Computed values

H interstitial in amorphous In-Zn-O (In:Zn = 5:1), realization no. 2 of the 174-atom cell
functional: HSE06 (relaxed in HSE06) + transition-state theory with r2SCAN prefactors
remark: a learned potential made the glass; the activation energy is too high, to judge by measurements
activation energy of the defect's diffusivity (charge +1, 100 to 400 °C): 1.05 eV
log10 of the diffusivity's Arrhenius prefactor in cm²/s (charge +1, 100 to 400 °C): -1.4

hydrogen interstitial defect in amorphous In-Ga-Zn oxide of metal composition In:Ga:Zn = 1:1:4, realization no. 2 of the 156-atom cell
functional: HSE06 (relaxed in HSE06) + transition-state theory with r2SCAN prefactors
remark: a learned potential made the glass; the activation energy is too high, to judge by measurements
activation energy of the defect's diffusivity (charge +1, 100 to 400 °C): 1.33 eV
log10 of the diffusivity's Arrhenius prefactor in cm²/s (charge +1, 100 to 400 °C): -0.8

missing oxygen atom in amorphous In-Zn oxide with an In-to-Zn atomic ratio of 1:2, realization no. 7 of the 156-atom cell
functional: HSE06 + transition-state theory with r2SCAN prefactors
remark: a learned potential made the glass; not checked against measurements; the highest saddle's energy is only estimated
activation energy of the defect's diffusivity (charge +2, 100 to 400 °C): 1.15 eV
log10 of the diffusivity's Arrhenius prefactor in cm²/s (charge +2, 100 to 400 °C): -1.4

an O vacancy in amorphous Ga-Zn oxide (Ga:Zn = 1:2), 156-atom sample no. 2
functional: HSE06 (relaxed in HSE06) + transition-state theory with r2SCAN prefactors
remark: a learned potential made the glass; not checked against measurements; corrected for the glass's own relaxation
activation energy of the defect's diffusivity (charge +2, 100 to 400 °C): 1.85 eV
log10 of the diffusivity's Arrhenius prefactor in cm²/s (charge +2, 100 to 400 °C): -2.2

an O vacancy in amorphous In-Ga-Zn oxide (In:Ga:Zn = 1:4:1), 174-atom sample no. 8
functional: HSE06 + transition-state theory with r2SCAN prefactors
remark: a learned potential made the glass; not checked against measurements
activation energy of the defect's diffusivity (charge +2, 100 to 400 °C): 1.29 eV
log10 of the diffusivity's Arrhenius prefactor in cm²/s (charge +2, 100 to 400 °C): -1.2

an O vacancy in amorphous InGaZnO4 of low density (5.53 g/cm³), 168-atom sample no. 7
functional: HISS + transition-state theory with r2SCAN prefactors
remark: a learned potential made the glass; not checked against measurements; the highest saddle's energy is only estimated
activation energy of the defect's diffusivity (charge +2, 100 to 400 °C): 1.81 eV
log10 of the diffusivity's Arrhenius prefactor in cm²/s (charge +2, 100 to 400 °C): -0.9

interstitial H in amorphous In-Ga oxide (In:Ga = 1:5), 180-atom sample no. 2
functional: DD-PBE0 + transition-state theory with r2SCAN prefactors
remark: a learned potential made the glass; the activation energy is too high, to judge by measurements
activation energy of the defect's diffusivity (charge +1, 100 to 400 °C): 1.21 eV
log10 of the diffusivity's Arrhenius prefactor in cm²/s (charge +1, 100 to 400 °C): -2.6

V_O in a-In-Ga-Zn-O (In:Ga:Zn = 3:1:2), realization no. 3 of the 168-atom cell
functional: r2SCAN + transition-state theory
remark: a learned potential made the glass; not checked against measurements; corrected for the glass's own relaxation
activation energy of the defect's diffusivity (charge +2, 100 to 400 °C): 1.28 eV
log10 of the diffusivity's Arrhenius prefactor in cm²/s (charge +2, 100 to 400 °C): -1.4